Computed values

reaction [Ni(H2O)6]²⁺ + C5H10NO2S⁻ ⇌ [Ni(C5H10NO2S)(H2O)3]⁺ + 3 H2O in aqueous solution, ligand, in any protonation state: L-methioninate
functional: r2SCAN-D4/SMD//B3LYP-D4 with 12 explicit outer waters
remark: the same calculation in ωB97M-V/SMD missed its lab check; the method's mean absolute error on like measurements is 1.9 log units
lg K for complex formation at 25 °C: 11.2

reaction [Cu(H2O)6]²⁺ + CH3S⁻ ⇌ [Cu(CH3S)(H2O)4]⁺ + 2 H2O in aqueous solution, ligand, in any protonation state: methanethiolate
functional: LC-ωPBE-D3(BJ)/SMD//B3LYP-D4 with no outer waters
remark: the same calculation in ωB97M-V/SMD missed its lab check; the method's mean absolute error on like measurements is 8.8 log units
lg K for complex formation at 25 °C: 24.9

aqueous equilibrium [Cu(CN)2(H2O)2]⁻ + CN⁻ ⇌ [Cu(CN)3]²⁻ + 2 H2O, ligand, in any protonation state: cyanide
functional: PBE0-D3(BJ)/SMD//B3LYP-D4 with no outer waters
remark: the same calculation in ωB97M-V/SMD missed its lab check; the method's mean absolute error on like measurements is 8.8 log units
lg K for complex formation at 25 °C: 10.4

reaction [Zn(H2O)6]²⁺ + C2H3O3⁻ ⇌ [Zn(C2H3O3)(H2O)4]⁺ + 2 H2O in aqueous solution, ligand, in any protonation state: glycolate
functional: r2SCAN-D4/SMD//B3LYP-D4 with 12 explicit outer waters
remark: the same calculation in ωB97M-V/SMD missed its lab check; the method's mean absolute error on like measurements is 1.9 log units
lg K for complex formation at 25 °C: 6.6

reaction [Pb(H2O)6]²⁺ + H2PO4⁻ ⇌ [Pb(H2PO4)(H2O)4]⁺ + 2 H2O in aqueous solution, ligand, in any protonation state: phosphate
functional: r2SCAN-D4/SMD//B3LYP-D4 with 12 explicit outer waters
remark: the same calculation in ωB97M-V/SMD missed its lab check; the method's mean absolute error on like measurements is 1.9 log units
lg K for complex formation at 25 °C: 1.7

the aqueous equilibrium [Sn(H2O)5]²⁺ + C3H4N2 ⇌ [Sn(C3H4N2)(H2O)3]²⁺ + 2 H2O, ligand, in any protonation state: imidazole
functional: ωB97M-V/SMD//B3LYP-D4 with 12 explicit outer waters
remark: this method missed its lab check; the method's mean absolute error on like measurements is 1.8 log units
lg K for complex formation at 25 °C: -0.3
ΔrG° at 25 °C: 1.6 kJ mol⁻¹

formation of [CdF(H2O)5]⁺ from [Cd(H2O)7]²⁺ and F⁻ in aqueous solution with release of 2 H2O
functional: ωB97M-V/SMD//B3LYP-D4 with 12 explicit outer waters
remark: this method missed its lab check; the method's mean absolute error on like measurements is 1.8 log units
lg K for complex formation at 25 °C: 1.4
ΔrG° at 25 °C: -8.3 kJ mol⁻¹

the aqueous equilibrium [Co(H2O)6]²⁺ + Cl⁻ ⇌ [CoCl(H2O)5]⁺ + H2O
functional: ωB97M-V/C-PCM//B3LYP-D4 with no outer waters
remark: the same calculation in ωB97M-V/SMD missed its lab check
lg K for complex formation at 25 °C: 6.4

reaction of [Ru(H2O)6]³⁺ with NH3 in water to yield [Ru(NH3)(H2O)5]³⁺ and H2O
functional: r2SCAN-D4/SMD//B3LYP-D4 with no outer waters
remark: the same calculation in ωB97M-V/SMD missed its lab check; the method's mean absolute error on like measurements is 8.8 log units
lg K for complex formation at 25 °C: 12.8

aqueous complex formation ([Mg(H2O)6]^2+ + H2PO4^- = [Mg(H2PO4)(H2O)5]^+ + H2O), ligand, in any protonation state: phosphate
functional: ωB97M-V/C-PCM//B3LYP-D4 with no outer waters
remark: the same calculation in ωB97M-V/SMD missed its lab check
lg K for complex formation at 25 °C: 7.9

aqueous complex formation ([Pt(H2O)4]^2+ + C2H2N3^- = [Pt(C2H3N3)(OH)(H2O)2]^+ + H2O), ligand, in any protonation state: 1,2,4-triazole
functional: LC-ωPBE-D3(BJ)/SMD//B3LYP-D4 with no outer waters
remark: the same calculation in ωB97M-V/SMD missed its lab check; the method's mean absolute error on like measurements is 8.8 log units
lg K for complex formation at 25 °C: 29.6

the aqueous equilibrium [Co(C2H3N3)(H2O)5]²⁺ + C2H3N3 ⇌ [Co(C2H3N3)2(H2O)4]²⁺ + H2O, ligand, in any protonation state: 1,2,4-triazole
functional: ωB97M-V/C-PCM//B3LYP-D4 with no outer waters
remark: the same calculation in ωB97M-V/SMD missed its lab check
lg K for complex formation at 25 °C: 1.9

aqueous complex formation ([Co(H2O)6]^2+ + H2PO2^- = [Co(H2PO2)(H2O)5]^+ + H2O), ligand, in any protonation state: hypophosphite
functional: r2SCAN-D4/SMD//B3LYP-D4 with 12 explicit outer waters
remark: the same calculation in ωB97M-V/SMD missed its lab check; the method's mean absolute error on like measurements is 1.9 log units
lg K for complex formation at 25 °C: 3.2

[MnCl(H2O)5]²⁺ + Cl⁻ = [MnCl2(H2O)4]⁺ + H2O in aqueous solution
functional: PBE0-D3(BJ)/SMD//B3LYP-D4 with no outer waters
remark: the same calculation in ωB97M-V/SMD missed its lab check; the method's mean absolute error on like measurements is 8.8 log units
lg K for complex formation at 25 °C: 13.5

formation of [SrCl(H2O)7]⁺ from [Sr(H2O)9]²⁺ and Cl⁻ in aqueous solution with release of 2 H2O
functional: LC-ωPBE-D3(BJ)/SMD//B3LYP-D4 with no outer waters
remark: the same calculation in ωB97M-V/SMD missed its lab check; the method's mean absolute error on like measurements is 8.8 log units
lg K for complex formation at 25 °C: 5.3

reaction of [Cr(H2O)6]³⁺ with C3H4N2 in water to yield [Cr(C3H4N2)(H2O)5]³⁺ and H2O, ligand, in any protonation state: pyrazole
functional: ωB97M-V/SMD//B3LYP-D4 with 12 explicit outer waters
remark: this method missed its lab check; the method's mean absolute error on like measurements is 1.8 log units
lg K for complex formation at 25 °C: 4.3
ΔrG° at 25 °C: -24.8 kJ mol⁻¹

[Pd(NH3)3(H2O)]²⁺ + NH3 ⇌ [Pd(NH3)4]²⁺ + H2O in water
functional: PBE0-D3(BJ)/SMD//B3LYP-D4 with no outer waters
remark: the same calculation in ωB97M-V/SMD missed its lab check; the method's mean absolute error on like measurements is 8.8 log units
lg K for complex formation at 25 °C: 10.3

the aqueous equilibrium [Bi(H2O)8]³⁺ + C2H2N3⁻ ⇌ [Bi(C2H3N3)(OH)(H2O)4]²⁺ + 3 H2O, ligand, in any protonation state: 1,2,4-triazole
functional: r2SCAN-D4/SMD//B3LYP-D4 with no outer waters
remark: the same calculation in ωB97M-V/SMD missed its lab check; the method's mean absolute error on like measurements is 8.8 log units
lg K for complex formation at 25 °C: 15.7

anation of [Mo(H2O)6]³⁺ by H2PO4⁻ in aqueous medium to yield [Mo(H2PO4)(H2O)5]²⁺ and H2O, ligand, in any protonation state: phosphate
functional: ωB97M-V/C-PCM//B3LYP-D4 with no outer waters
remark: the same calculation in ωB97M-V/SMD missed its lab check
lg K for complex formation at 25 °C: 17.7

[Cu(H2O)6]²⁺ + C3H4N2 = [Cu(C3H4N2)(H2O)4]²⁺ + 2 H2O (aqueous), ligand, in any protonation state: imidazole
functional: ωB97M-V/C-PCM//B3LYP-D4 with no outer waters
remark: the same calculation in ωB97M-V/SMD missed its lab check
lg K for complex formation at 25 °C: 6.6

complex formation in water (HPO4²⁻ + [Ga(H2O)6]³⁺ ⇌ [Ga(H2PO4)(OH)(H2O)4]⁺ + H2O), ligand, in any protonation state: phosphate
functional: PBE0-D3(BJ)/SMD//B3LYP-D4 with no outer waters
remark: the same calculation in ωB97M-V/SMD missed its lab check; the method's mean absolute error on like measurements is 8.8 log units
lg K for complex formation at 25 °C: 25.2

aqueous complex formation ([Zn(H2O)6]^2+ + NCS^- = [Zn(NCS)(H2O)5]^+ + H2O), ligand, in any protonation state: thiocyanate
functional: r2SCAN-D4/SMD//B3LYP-D4 with no outer waters
remark: the same calculation in ωB97M-V/SMD missed its lab check; the method's mean absolute error on like measurements is 8.8 log units
lg K for complex formation at 25 °C: 6.0

anation of [Co(H2O)6]³⁺ by C3H3N2⁻ in aqueous medium to yield [Co(C3H3N2)(H2O)5]²⁺ and H2O, ligand, in any protonation state: imidazole
functional: PBE0-D3(BJ)/SMD//B3LYP-D4 with 12 explicit outer waters
remark: the same calculation in ωB97M-V/SMD missed its lab check; the method's mean absolute error on like measurements is 2.2 log units; a ligand is largely a radical, so the oxidation state is only formal
lg K for complex formation at 25 °C: 21.4

aqueous complex formation ([Ni(H2O)6]^2+ + C2H3N4^- = [Ni(C2H4N4)(OH)(H2O)4]^+ + H2O), ligand, in any protonation state: 3-amino-1,2,4-triazole
functional: r2SCAN-D4/SMD//B3LYP-D4 with 12 explicit outer waters
remark: the same calculation in ωB97M-V/SMD missed its lab check; the method's mean absolute error on like measurements is 1.9 log units
lg K for complex formation at 25 °C: 8.0

reaction [CeCl(H2O)7]³⁺ + Cl⁻ ⇌ [CeCl2(H2O)6]²⁺ + H2O in aqueous solution
functional: r2SCAN-D4/SMD//B3LYP-D4 with 12 explicit outer waters
remark: the same calculation in ωB97M-V/SMD missed its lab check; the method's mean absolute error on like measurements is 1.9 log units
lg K for complex formation at 25 °C: -0.4

reaction [TiF5(H2O)]²⁻ + F⁻ ⇌ [TiF6]³⁻ + H2O in aqueous solution
functional: r2SCAN-D4/SMD//B3LYP-D4 with 12 explicit outer waters
remark: the same calculation in ωB97M-V/SMD missed its lab check; the method's mean absolute error on like measurements is 1.9 log units
lg K for complex formation at 25 °C: -1.7

the aqueous equilibrium [Hg(NH3)2(H2O)3]²⁺ + NH3 ⇌ [Hg(NH3)3(H2O)2]²⁺ + H2O
functional: DLPNO-CCSD(T)/CBS//B3LYP-D4 plus ωB97M-V/SMD solvation with no outer waters
remark: the same calculation in ωB97M-V/SMD missed its lab check; the method's mean absolute error on like measurements is 9.5 log units
lg K for complex formation at 25 °C: 2.8

aqueous complexation reaction Cu(HO2)(H2O)4⁺ + HO2⁻ = Cu(HO2)2(H2O)3⁰ + H2O, ligand, in any protonation state: peroxide
functional: ωB97M-V/C-PCM//B3LYP-D4 with no outer waters
remark: the same calculation in ωB97M-V/SMD missed its lab check
lg K for complex formation at 25 °C: 17.5

[Cu(H2O)4]⁺(aq) + C4H5NO4²⁻(aq) ⇌ [Cu(C4H5NO4)(H2O)]⁻(aq) + 3 H2O, ligand, in any protonation state: iminodiacetate
functional: ωB97M-V/SMD//B3LYP-D4 with no outer waters
remark: this method missed its lab check; the method's mean absolute error on like measurements is 8.1 log units
lg K for complex formation at 25 °C: 11.0
ΔrG° at 25 °C: -62.8 kJ mol⁻¹

aqueous complex formation ([Co(H2O)6]^2+ + CN^- = [Co(CN)(H2O)5]^+ + H2O), ligand, in any protonation state: cyanide
functional: ωB97M-V/SMD//B3LYP-D4 with no outer waters
remark: this method missed its lab check; the method's mean absolute error on like measurements is 8.1 log units
lg K for complex formation at 25 °C: 10.2
ΔrG° at 25 °C: -58.0 kJ mol⁻¹

reaction [Ti(H2O)6]³⁺ + F⁻ ⇌ [TiF(H2O)5]²⁺ + H2O in aqueous solution
functional: ωB97M-V/C-PCM//B3LYP-D4 with no outer waters
remark: the same calculation in ωB97M-V/SMD missed its lab check
lg K for complex formation at 25 °C: 32.9

ligand substitution [La(H2O)9]³⁺ + H3SiO4⁻ → [La(H3SiO4)(H2O)7]²⁺ + 2 H2O in water, ligand, in any protonation state: silicate
functional: PBE0-D3(BJ)/SMD//B3LYP-D4 with no outer waters
remark: the same calculation in ωB97M-V/SMD missed its lab check; the method's mean absolute error on like measurements is 8.8 log units
lg K for complex formation at 25 °C: 10.2